First-principles data

1. Ga3PAs2 (010) surface (Imm2), d_slab = 5.9 Å: DFT-PBEsol electron affinity 4.93 eV
2. CdIn2Se4 (I-42m), (101) surface, 10.6 Å film: DFT-PBEsol electron affinity 4.84 eV